Calculated properties

Formula  Symmetry  System  Theory  Result
AgGa2Se4  P-42m  Li substituting for Ag, 1 in 4  r²SCAN+rVV10  N(E) within ~0.4 eV of E$_F$ 0.405 states/eV per atom
cubic As12 Pr1 Ru4  Im-3, No. 204  -  PBEsol+SOC  N(E) within ~0.4 eV of E$_F$ 0.680 states/eV per atom; largest on-site spin moment 1.826 μB; magnitude of the largest atomic orbital magnetic moment 1.543 μB